a-InGaZnO4 (cooling rate 3 K/ps), O atom (bonded to 2 In and 2 Zn; 3.70 Å from the defect) at an O vacancy holding one H (charge -1; as H on metal; the missing O was bonded to 3 In; nearest metals In at 1.6 Å, In at 2.1 Å, In at 2.2 Å, Ga at 2.9 Å and Ga at 3.5 Å) | r²SCAN (remark: not checked against measurements; a learned potential made the glass; metals trap two of the electrons, and in HSE06 such forms are almost never as stable as charge +1; without the cell's charged background, about 0.2 eV higher per unit of positive charge; with the core hole its sign may differ) | O 1s XPS binding energy shift (initial-state approximation) referenced to the mean of all O sites in the defect-free film -0.53 eV | O 1s binding energy shift in the initial-state approximation, relative to the same atom without the defect -0.33 eV